Simulation summary

According to PBEsol, CsRb3AuICl2 [Pm] has an E<sub>form</sub> of -1.4 eV per atom.
At the r²SCAN level, ZrTiMo2N2 [Pm] shows an a of 4.832 angstrom, a lattice parameter b of 3.026 angstrom, a unit-cell edge length c of 5.294 angstrom, a mass density of 7.706 g cm⁻³, a mean nearest-neighbor separation of 2.107 angstrom and a lattice parameter β (conventional cell) of 91.87 deg.
According to MS-B86bl, Cs<sub>2</sub>NaSbBr<sub>6</sub> [Fm-3m, no. 225] has a computed direct band gap of 2.882 eV.
At the TPSS level, Cs<sub>2</sub>OsO<sub>2</sub>F<sub>4</sub> [C2/m, no. 12] (remark: doubtful: it includes the strain energy of another functional's geometry) shows an E<sub>form</sub> of -2.0 eV per atom.
At the PBEsol level, In<sub>6</sub>Al<sub>2</sub>Sb<sub>5</sub>As<sub>3</sub> [Cm, no. 8] shows an E<sub>form</sub> of -0.1 eV per atom.
According to MACE-MPA-0 (machine-learned potential), Sc<sub>6</sub>Sn<sub>2</sub>N [P-3m1, no. 164] has a lowest q = 0 optical phonon frequency ν<sub>opt</sub> (minus sign if imaginary) of 106.5 cm⁻¹.
According to mBEEF, GaAl<sub>4</sub>As<sub>4</sub>Bi [I-4m2, no. 119] has an E<sub>form</sub> of -0.4 eV per atom.
According to mBEEF, Sr<sub>4</sub>Zr<sub>3</sub>PbO<sub>12</sub> [P-1, no. 2] (remark: doubtful) has a hole conductivity effective mass (directional harmonic mean) of 1.197 m_e.